Computed values

## Sc₃Hf₅P₈ (space group R-3m)
r²SCAN results
interband ε2 (0.5 eV): 27
interband ε2 (0.75 eV): 10
interband ε2 (1 eV): 6.8
interband ε2 (1.25 eV): 6.1
interband ε2 (1.5 eV): 6.0
interband ε2 (2 eV): 7.1

## K2TlRhF6 (space group Fm-3m)
r²SCAN results
formation energy: -2.33 eV/atom

## RbAuI₆ (space group P-1)
r²SCAN+rVV10 results
electrons per atom (filled shells, Rb 4p): 6.0
band centre from the valence band top (filled shells, Rb 4p): -10.29 eV
electrons per atom (filled shells, Au 5d): 9.4
band centre from the valence band top (filled shells, Au 5d): -4.28 eV
electrons per atom (filled shells, I 5p): 5.2
band centre from the valence band top (filled shells, I 5p): -1.78 eV

## Ca(ClO2)2 (space group Ccce)
r²SCAN+rVV10 results
mean Bader charge (Ca): 1.65 e
mean Bader charge (Cl): 1.02 e
mean Bader charge (O): -0.92 e